Calculated properties

r2SCAN+SOC run on As2RhSc6 [P-62m], (10-10) surface, 12.7 Å film (remark: doubtful: it includes the strain energy of another functional's geometry) finished: surface formation energy = 0.92 J m-2
HSE06 run on BaInPt2Sn [P21/m], (010) surface, 7.0 Å film finished: density of states N(E) averaged over approximately EF ± 0.2 eV = 0.395 states/eV per atom